Calculations on Mo_i in m-HfO2 (charge +3, spin 1/2, about C1 symmetry, nucleus: Hf with 7 O at 2.06 to 2.21 Å, 2.89 Å from the atom with the most spin) with r2SCAN on HSE06 geometries (remark: hardly checked against measurements for such a metal; the isotropic part lacks core polarization) yield an isotropic hyperfine coupling constant of ¹⁷⁷Hf of -9.67 MHz and a ¹⁷⁷Hf anisotropic hyperfine parameter b (A∥ = a + 2b) of 2.13 MHz. With PBEsol on HSE06 geometries, we obtain for F_O in monoclinic ZrHfO4 (space group Pc, #7) (polar orthorhombic phase, Hf and Zr in alternate (001) planes, charge 0, spin 1/2, on the O site with 1 Hf and 2 Zr at a mean 2.11 Å, about C1 symmetry, nucleus: Hf with 7 O at 2.06 to 2.23 Å, 3.38 Å from the atom with the most spin) (remark: hardly checked against measurements for such a metal; the isotropic part lacks core polarization) an isotropic hyperfine coupling constant of ¹⁷⁷Hf of 26.9 MHz and a ¹⁷⁷Hf anisotropic hyperfine parameter b (A∥ = a + 2b) of -0.98 MHz. With DFT-HSE06, we obtain for a vacancy of O in HfSiO4 (space group I41/amd) (charge -3, spin 1/2, about Cs symmetry, nucleus: Hf with 8 O at 2.09 to 2.38 Å, 5.79 Å from the atom with the most spin) (remark: hardly checked against measurements for such a metal; the state is in doubt; the orbital term is left out, and may be large; the isotropic part lacks core polarization) an isotropic hyperfine coupling constant of ¹⁷⁷Hf of -5.49 MHz and a ¹⁷⁷Hf anisotropic hyperfine parameter b (A∥ = a + 2b) of -0.33 MHz.